compound & case & functional & remark & mean Ca ECoN & mean Ca–ligand bond length [Å] & average Bader charge on the calcium atoms [e] & smallest separation between calcium and a vacant oxygen site [Å] & change in bond vectors far from the dopant atoms (mean) [Å] \\
\hline
substrate-free Hf$_{0.5}$Zr$_{0.5}$O$_{2}$ film 6 cation layers thick, cut parallel to the (101) plane of the tetragonal P42/nmc crystal & indices relative to a 3.6 × 3.6 × 5.2 Å cell, Hf and Zr ordered in alternate planes, without passivation, 1 Ca_Hf and 1 O vacancy per 45 Å² cell, dopants in the slab's central layers & r²SCAN+rVV10 & not checked against measurements; the doped film is only metastable & 7.7 & 2.391 & 1.60 & 4.08 & 0.14 \\